Q: What does r2SCAN on HSE06 geometries give for Zn_Si in β-silicon nitride (charge -1, spin 1/2, about Cs symmetry, nucleus: Zn with 4 N at 1.91 to 1.99 Å, part of the defect, 1.99 Å from the atom with the most spin)?
A: The CQ(⁶⁷Zn) is 14.9 MHz and the spin-up minus spin-down electron count in the atom's Voronoi cell is 0.015 electrons.

Task: estimate the ωB97M-V//ωB97X-D3(BJ) result for gaseous RhS2 (name: rhodium disulfide) (remark: a ground state's spin is unsure; a species has a lower, rearranged form).
Answer: 2S+1 (ground state) 4

Task: estimate the DFT (r2SCAN) result for Gd–Sc co-doped polar o-phase Hf0.5Zr0.5O2 (Pca2_1) with Gd on 6.25% and Sc on 6.25% of cation sites, compensated by vacancies on 3.12% of O sites (zero pressure, single Hf14Zr14Gd2Sc2O62 SQS realization, uniform (no nucleation or domain walls) switching via Pbcm with through-plane O displacement past the cations) (remark: not checked against measurements; the polar phase is strongly distorted).
Answer: barrier height for polarization switching 164.3 meV per formula unit, E_reversed − E_initial (dopants fixed in place) 32.7 meV per formula unit and spontaneous polarization Ps (half the switched charge along c) 73.1 μC/cm²

Q: What does PBE0-D3(BJ)//ωB97X-D3(BJ) give for the gas-phase dissociative electron attachment e⁻ + BCl3(OMe2) → BCl2(OMe2) + Cl⁻ (remark: not checked against measurements)?
A: The minimum energy thermochemically required for the reaction at 0 K is 1.31 eV.

Task: estimate the RPBE on r2SCAN geometries result for Ag_Ti in Ti2N (dititanium nitride) (space group P4_2/mnm) (element-rich limits at μi = μi(pure element) or where a vacancy formation energy reaches zero, other compounds neglected) (remark: not checked against measurements).
Answer: defect formation energy of dissolved Ag, Ti-rich chemical potentials, bulk Ag reference 3.98 eV and defect formation energy of dissolved Ag, N-rich chemical potentials, bulk Ag reference 2.21 eV

Task: estimate the PBE0-D3(BJ) result for gaseous CrF3.
Answer: d_Cr-F (central atom-ligand bond) 1.722 Å, partial charge on the central Cr from IAO population analysis 1.60 e and q_Bader(Cr), central atom 1.91 e

Q: What does r2SCAN+rVV10 give for SiH2(NEt2)2 adsorbed on hydroxylated monoclinic ZrO2(-111), with 4.5 bridging OH per nm² (not dissociated, surface concentration 0.75E14 cm-2) (remark: a bond of the surface opens)?
A: The q_ads (Bader, net) is 0.22 e and the adsorption-induced change in vacuum level, ΔE_vac is -0.26 eV.

Task: estimate the harmonic transition-state theory on optB88-vdW//rev-vdW-DF2 result for the reaction Mo((CH3)3CN)2(C2H4)Cl* → Mo((CH3)3CN)2Cl* + C2H4* on Mo(110) (remark: the same calculation in rev-vdW-DF2 missed its lab check on barriers).
Answer: decadic logarithm of the forward rate coefficient in s⁻¹ at 200 °C 11.4, decadic logarithm of the forward rate coefficient in s⁻¹ at 300 °C 11.8, decadic logarithm of the forward rate coefficient in s⁻¹ at 400 °C 12.0 and log10 kb (s⁻¹ per site, unit coverages) at 300 °C 8.9